With DFT-PBEsol, we obtain for hexagonal zinc monoselenide ((0001) plane strained biaxially by +3%) a lowest q = 0 optical phonon frequency ν$_{opt}$ (minus sign if imaginary) of 49.70 cm^-1. Calculations on VSnSe4 [P2/m] (-3% uniaxial strain along [010]) with DFT (LDA) yield a net magnetization of 0.0 μB/atom.